Simulation summary

compound	symmetry	system	functional	remark	result	measured
TaWS4	P-6m2	neutral W vacancy, 24-atom cell	r2SCAN+rVV10	-	density of states within about 0.4 eV of the Fermi energy 0.607 states/eV per atom	-
rock-salt ZrN	Fm-3m	Ti substituting for Zr, 1 in 16	LDA	-	density of states within about 0.4 eV of the Fermi energy 0.333 states/eV per atom	-
YB12	Fm-3m	-	GGA-PBE	doubtful	density of states within about 0.4 eV of the Fermi energy 0.075 states/eV per atom	-
trigonal Pt3Ni4Ge3Si	No. 156	-	LDA	-	density of states within about 0.4 eV of the Fermi energy 0.438 states/eV per atom	-
tetragonal AuAg9In2	No. 123	neutral gold antisite on the indium site, 24-atom cell	r²SCAN	doubtful	density of states within about 0.4 eV of the Fermi energy 0.254 states/eV per atom	-
orthorhombic TaWN2	No. 25	arsenic-for-nitrogen substitution (next to 6 Ta), 1 in 12	r²SCAN	-	density of states within about 0.4 eV of the Fermi energy 0.362 states/eV per atom	-
trigonal Hf2SnTe6	No. 164	bismuth-for-tin substitution, 1 in 4	PBE+D3(BJ)	-	density of states within about 0.4 eV of the Fermi energy 0.389 states/eV per atom	-
monoclinic FeCoNi4B6	No. 8	-	r²SCAN	-	density of states within about 0.4 eV of the Fermi energy 0.347 states/eV per atom; spin polarization near EF -2.39 %; largest local spin magnetic moment μ_spin 1.465 Bohr magnetons	-
cubic Ti6Ni7Ga16	No. 225	neutral nickel vacancy (site 1 of 2), 29-atom cell	optB88-vdW	-	density of states within about 0.4 eV of the Fermi energy 0.512 states/eV per atom	-
monoclinic TiVSi4	No. 11	zinc-for-silicon substitution (site 3 of 4), 12.5% Zn	WC	-	density of states within about 0.4 eV of the Fermi energy 0.368 states/eV per atom	-
monoclinic ordered Sn2.5Ge0.5C2	No. 8	neutral carbon vacancy (site 4 of 4), 30-atom cell	r²SCAN	-	density of states within about 0.4 eV of the Fermi energy 0.213 states/eV per atom	-
Ta	Im-3m	-	WC	-	density of states within about 0.4 eV of the Fermi energy 1.313 states/eV per atom; directionally averaged bare plasma frequency 8.778 eV; direction-averaged ρλ 4.252 10⁻¹⁶ Ω m²	plasma energy = 6.2 eV